formula & case & theory & remark & shortest O-Zn bond distance [Å] & d$_{max}$(O–Zn) [Å] \\
\hline
fluorinated wurtzite ZnO(10-10), with 11.9 F per nm² & surface O atom (bonded to 3 Zn; 2.7 Å below the adsorbate-free surface's top heavy atom) beside intact adsorbed EtSH, coverage 0.75 per nm² & r2SCAN+rVV10 & the surface is metastable, as it has a lower form; a bond of the surface opens & 1.88 & 1.91 \\